Computed values

SiHCl3 on 1L h-BN, free-standing, coverage 0.74 per nm², intact; HSE06-D3//r2SCAN+rVV10 (remark: not checked against measurements); adsorption energy (negative if bound) -0.43 eV
trisilylamine adsorbed on amorphous HfO2 with 6.7 F per nm², coverage 0.84 per nm², intact; RPBE-D3//r2SCAN+rVV10 (remark: not checked against measurements; one small patch, and a learned potential made the glass; the surface is metastable, as it has a lower form); adsorption energy (negative if bound) -0.88 eV
acetic acid adsorbed on fluorinated wurtzite ZnO(0001), with 5.6 bridging F per nm², coverage 0.92 per nm², intact; rev-vdW-DF2//r2SCAN+rVV10 (remark: not checked against measurements; the slab has an unscreened polarization field; at best metastable, as a reacted form is lower in r2SCAN+rVV10); adsorption energy (negative if bound) -1.39 eV
HCN on η2-CuAl(001) with mixed Al/Cu termination (cell axes ordered b < c < a); rev-vdW-DF2 (remark: this method missed its lab check); adsorption energy E_ads (negative = bound) -1.39 eV; energy of formation from CH4(g), NH3(g) and H2(g) 1.82 eV
CO on Al-terminated D0₂₃-ZrAl3(110); rev-vdW-DF2 (remark: this method missed its lab check); adsorption energy E_ads (negative = bound) -1.08 eV; energy of formation from CH4(g), H2O(g) and H2(g) 1.67 eV
CH2CCH2(ads) on NiSi2(111) with Si termination and a precoverage of 2.6 Si/nm², 1.15 nm² cell; RPBE//rev-vdW-DF2 (remark: the same calculation in rev-vdW-DF2 missed its lab check on clean surfaces; the surface itself rearranges); adsorption energy E_ads (negative = bound) -1.28 eV; change in adsorption energy relative to the clean surface (positive = weaker binding) -0.11 eV
Co(iPr-dad)2 adsorbed on Si-terminated CoSi2(111) precovered with 0.7 iPr-dad per nm², 1.49 nm² cell, iPr-dad: 1,4-diisopropyl-1,4-diazabutadiene; optB88-vdW//rev-vdW-DF2 (remark: the same calculation in rev-vdW-DF2 missed its lab check on clean surfaces); adsorption energy E_ads (negative = bound) -1.64 eV; change in adsorption energy relative to the clean surface (positive = weaker binding) 0.06 eV
EtSH adsorbed on α-quartz SiO2(0001) with 9.7 F per nm², coverage 0.70 per nm², intact; rev-vdW-DF2//r2SCAN+rVV10 (remark: not checked against measurements); adsorption energy (negative if bound) -0.24 eV
CH3NCCH2 on the Al-terminated (10-11) surface of Ni2Al3; rev-vdW-DF2 (remark: this method missed its lab check); adsorption energy E_ads (negative = bound) -3.22 eV; energy of formation from CH4(g), NH3(g) and H2(g) 1.89 eV
AlH(CH3)2 on Al/Sc-terminated Al3Sc(111) with preadsorbed Cp (3.0 nm⁻²), 2.03 nm² cell; r2SCAN+rVV10//rev-vdW-DF2 (remark: the same calculation in rev-vdW-DF2 missed its lab check on clean surfaces; the surface itself rearranges; may include a further rebuilding of the surface); adsorption energy E_ads (negative = bound) -1.38 eV
SiH3Cl adsorbed on Co/Si-terminated CoSi(100) precovered with 1.9 (EtCp) per nm², 1.56 nm² cell; optB88-vdW//rev-vdW-DF2 (remark: the same calculation in rev-vdW-DF2 missed its lab check on clean surfaces; it may split as it lands); adsorption energy E_ads (negative = bound) -1.61 eV
SiH3(NiPr2) adsorption on clean P4_2/mnm SnO2(110), coverage 0.78 per nm², intact; ωB97M-V//r2SCAN+rVV10 (remark: not checked against measurements; depends on the slab's thickness; at best metastable, as a reacted form is lower in r2SCAN+rVV10); adsorption energy (negative if bound) -1.53 eV
NH2 adsorbed on GaAs(110), with one OH on each top Ga and one H on each top As, coverage 0.74 per nm², intact; HSE06-D3//r2SCAN+rVV10 (remark: not checked against measurements; the surface is metastable, as it has a lower form; at best metastable, as a reacted form is lower in r2SCAN+rVV10; a bond of the surface opens); adsorption energy (negative if bound) -1.01 eV
NO adsorbed on Ru(0001) precovered with 5.9 CH3 per nm², 1.02 nm² cell; rev-vdW-DF2 (remark: this method missed its lab check on clean surfaces); adsorption energy E_ads (negative = bound) -2.85 eV; change in adsorption energy relative to the clean surface (positive = weaker binding) 0.02 eV
CH3NCH2 adsorbed on Al-terminated Al3Ti(110) precovered with 11.4 C per nm², 1.4 nm² cell; rev-vdW-DF2 (remark: this method missed its lab check on clean surfaces; the surface itself rearranges; may include a further rebuilding of the surface); adsorption energy E_ads (negative = bound) -2.39 eV; change in adsorption energy relative to the clean surface (positive = weaker binding) -1.03 eV
atomic Cl adsorbed on Si-terminated MnP-type RhSi(011) (axes b < a < c) precovered with 7.6 Cl per nm², 1.58 nm² cell; rev-vdW-DF2 (remark: this method missed its lab check on clean surfaces); adsorption energy E_ads (negative = bound) -2.62 eV; change in adsorption energy relative to the clean surface (positive = weaker binding) 1.01 eV
H2O2* on Rh(111) with C5H5 preadsorbed at 1.9 nm⁻², 1.57 nm² cell; optB88-vdW//rev-vdW-DF2 (remark: the same calculation in rev-vdW-DF2 missed its lab check on clean surfaces); adsorption energy E_ads (negative = bound) -0.76 eV
SiH2I2 adsorbed on Si-terminated tetragonal MoSi2(112) precovered with 6.5 Br per nm², 1.24 nm² cell; rev-vdW-DF2 (remark: this method missed its lab check on clean surfaces; the surface itself rearranges; the layer has a lower arrangement that the search missed); adsorption energy E_ads (negative = bound) -0.47 eV; change in adsorption energy relative to the clean surface (positive = weaker binding) 0.17 eV
CH3 on NiAl(110) with mixed Al/Ni termination and an iPr-dad precoverage of 1.2 per nm², 1.64 nm² cell, iPr-dad: 1,4-diisopropyl-1,4-diazabutadiene; optB88-vdW//rev-vdW-DF2 (remark: the same calculation in rev-vdW-DF2 missed its lab check on clean surfaces); adsorption energy E_ads (negative = bound) -1.62 eV
MoO2Br2(ads) on Mo3Si(110) with Si termination and a precoverage of 17.7 Si/nm², 1.35 nm² cell; optB88-vdW//rev-vdW-DF2 (remark: the same calculation in rev-vdW-DF2 missed its lab check on clean surfaces; the surface itself rearranges; an adsorbed state may be short-lived; the search may have missed a lower arrangement of the layer); adsorption energy E_ads (negative = bound) -2.31 eV
BCl3 on Si(111) whose top Si atoms each carry one OH, coverage 0.87 per nm², intact; r2SCAN+rVV10 (remark: not checked against measurements; an idealized termination; a bond of the surface opens); adsorption energy (negative if bound) -1.05 eV
Ti(0001) with adsorbed W(CO)6 and no other surface species or termination layer, coverage 0.84 per nm², intact; vdW-DF2 (remark: the same calculation in r2SCAN+rVV10 missed its lab check); adsorption energy (negative if bound) -8.10 eV
Ti(N(CH3)2)2Cl2 adsorbed on Al-terminated γ-TiAl(110) precovered with 3.7 N(CH3)2 per nm², 1.37 nm² cell; RPBE//rev-vdW-DF2 (remark: the same calculation in rev-vdW-DF2 missed its lab check on clean surfaces); adsorption energy E_ads (negative = bound) 0.56 eV
Zn(C2H5)2(ads) on Ir(111) with an initial acetylacetonate coverage of 3.1 per nm², 1.61 nm² cell, acac: acetylacetonate; optB88-vdW//rev-vdW-DF2 (remark: the same calculation in rev-vdW-DF2 missed its lab check on clean surfaces; it may split as it lands; the layer has a lower arrangement that the search missed; the search may have missed a lower arrangement of the layer); adsorption energy E_ads (negative = bound) -0.64 eV
Ti(OiPr)4 adsorbed on bare Si0.5Ge0.5(100), with buckled dimers (p(2×2)), coverage 0.41 per nm², intact; RPBE-D3//r2SCAN+rVV10 (remark: the same calculation in r2SCAN+rVV10 missed its lab check; one random arrangement of the alloy); adsorption energy (negative if bound) -1.83 eV
Mo(acac)3 adsorbed on Si-precovered Mo(110) (11.4 Si/nm²), 1.75 nm² cell, acac: acetylacetonate; RPBE//rev-vdW-DF2 (remark: the same calculation in rev-vdW-DF2 missed its lab check on clean surfaces); adsorption energy E_ads (negative = bound) 1.00 eV
GeH4 adsorbate on a fluorinated anatase TiO2(101) slab with 5.2 nm⁻² terminal F and 5.2 nm⁻² bridging F, coverage 0.86 per nm², intact; RPBE-D3//r2SCAN+rVV10 (remark: not checked against measurements); adsorption energy (negative if bound) -0.21 eV
Al(CH3)2Cl adsorbed on Al/Ru-terminated RuAl(110); rev-vdW-DF2 (remark: this method missed its lab check; some starts fell apart, so it may be short-lived); adsorption energy E_ads (negative = bound) -1.94 eV; formation energy (reference phases: Al(s), CH4(g), HCl(g), H2(g)) -1.79 eV
SiH3(NMe2) adsorbed on zinc-blende ZnS(110), with one H2S for each top Zn, a third of them split into SH and H, coverage 0.82 per nm², intact; r2SCAN+rVV10 (remark: not checked against measurements; the surface is metastable, as it has a lower form; at best metastable, as a reacted form is lower in r2SCAN+rVV10); adsorption energy (negative if bound) -0.54 eV
Si(OEt)4 adsorbed on a free monolayer of WS2, coverage 0.72 per nm², intact; HSE06-D3//r2SCAN+rVV10 (remark: not checked against measurements); adsorption energy (negative if bound) -1.06 eV
atomic I adsorbed on Si-terminated C54-TiSi2(111) precovered with 4.4 CH3CH(CH3)O per nm², 1.36 nm² cell; RPBE//rev-vdW-DF2 (remark: the same calculation in rev-vdW-DF2 missed its lab check on clean surfaces; the surface itself rearranges; the layer rearranges into a higher form than its reference, and a lower one may exist; the layer has a lower arrangement that the search missed; the search may have missed a lower arrangement of the layer); adsorption energy E_ads (negative = bound) -1.00 eV; change in adsorption energy relative to the clean surface (positive = weaker binding) 0.96 eV
SiH2I2 on Si-terminated PtSi(011) (cell axes b < a < c) pre-covered with 6.3 I/nm², 1.58 nm² cell; r2SCAN+rVV10//rev-vdW-DF2 (remark: the same calculation in rev-vdW-DF2 missed its lab check on clean surfaces; the surface itself rearranges); adsorption energy E_ads (negative = bound) -0.52 eV